crystal & space group & functional & result \\
\hline
intermetallic SrPtAuGa$_{2}$ & P4/nmm & r²SCAN & interband ε2 (3 eV) 5.2; interband ε2 (5 eV) 5.0 \\
intermetallic Mg$_{5}$In$_{5}$Sn$_{2}$ & C2/m & r²SCAN & interband ε2 (0.5 eV) 150; interband ε2 (0.75 eV) 86; interband ε2 (1 eV) 57; interband ε2 (1.25 eV) 44; interband ε2 (1.5 eV) 39; interband ε2 (2 eV) 27 \\
yttrium vanadium nitride (Y$_{3}$V$_{2}$N$_{6}$) & I4/mmm & r²SCAN & interband ε2 (0.5 eV) 2.7; interband ε2 (0.75 eV) 4.5; interband ε2 (1 eV) 4.1; interband ε2 (1.25 eV) 3.1; interband ε2 (1.5 eV) 2.5; interband ε2 (2 eV) 8.1 \\
intermetallic Zr$_{2}$Mo & Fd$\bar{3}$m & r²SCAN & interband ε2 (0.5 eV) 100; interband ε2 (0.75 eV) 61; interband ε2 (1 eV) 54; interband ε2 (1.25 eV) 55; interband ε2 (1.5 eV) 49; interband ε2 (2 eV) 31 \\
Zr4PdN2 & Cmcm & r²SCAN & interband ε2 (3 eV) 11; interband ε2 (5 eV) 8.9 \\
intermetallic Mg$_{2}$Ag$_{5}$Zn & Pbam & r²SCAN & interband ε2 (0.5 eV) 50; interband ε2 (0.75 eV) 21; interband ε2 (1 eV) 8.6; interband ε2 (1.25 eV) 4.6; interband ε2 (1.5 eV) 3.1; interband ε2 (2 eV) 7.4 \\
ordered Y$_{2}$Sn$_{0.75}$Ge$_{0.25}$Te & R$\bar{3}$m & r²SCAN+rVV10 & interband ε2 (3 eV) 9.5; interband ε2 (5 eV) 8.8 \\
yttrium hafnium phosphide (YHf$_{2}$P$_{3}$) & P$\bar{3}$m1 & r²SCAN & interband ε2 (0.5 eV) 29; interband ε2 (0.75 eV) 46; interband ε2 (1 eV) 23; interband ε2 (1.25 eV) 12; interband ε2 (1.5 eV) 8.3; interband ε2 (2 eV) 5.9 \\
intermetallic Pr$_{3}$Sn$_{5}$ & Cmcm & r²SCAN & interband ε2 (0.5 eV) 64; interband ε2 (0.75 eV) 43; interband ε2 (1 eV) 34; interband ε2 (1.25 eV) 33; interband ε2 (1.5 eV) 29; interband ε2 (2 eV) 24 \\
intermetallic MgFeRh$_{2}$ & P4/mmm & r²SCAN & interband ε2 (3 eV) 18; interband ε2 (5 eV) 5.7 \\
zirconium gallium germanide (Zr$_{2}$GaGe$_{3}$) & Amm2 & r²SCAN & interband ε2 (3 eV) 23; interband ε2 (5 eV) 13 \\
intermetallic VIrPtZn & P4mm & r²SCAN & interband ε2 (3 eV) 20; interband ε2 (5 eV) 8.9 \\
RhZn6 & Fm-3m & r²SCAN & interband ε2 (0.5 eV) 90; interband ε2 (0.75 eV) 80; interband ε2 (1 eV) 39; interband ε2 (1.25 eV) 23; interband ε2 (1.5 eV) 12; interband ε2 (2 eV) 19 \\
MgPd9Sn2 & P4/mmm & r²SCAN & interband ε2 (0.5 eV) 62; interband ε2 (0.75 eV) 53; interband ε2 (1 eV) 31; interband ε2 (1.25 eV) 36; interband ε2 (1.5 eV) 40; interband ε2 (2 eV) 29 \\
Pt2FeZr & P4/mmm & r²SCAN & interband ε2 (3 eV) 21; interband ε2 (5 eV) 9.9 \\
intermetallic ScHfNi$_{2}$Sn$_{2}$ & P3m1 & r²SCAN & interband ε2 (3 eV) 14; interband ε2 (5 eV) 11 \\